Simulation summary

ruarsite (AsRuS) (P2_1/c, monoclinic)
functional: HSE06
computed band gap: 1.6 eV
lab value: optical gap 1.2 eV (arsenopyrite type, 298 K, approximate, diffuse reflectance)

cubic Mo2Ta (Fd-3m, cubic)
functional: r2SCAN+rVV10
computed band gap: 0.0 eV

V3Si2O8 (P21/c)
functional: r2SCAN+U+rVV10
computed band gap: 0.5 eV

MgInGaTe4 (I-4)
functional: HSE06
computed band gap: 2.1 eV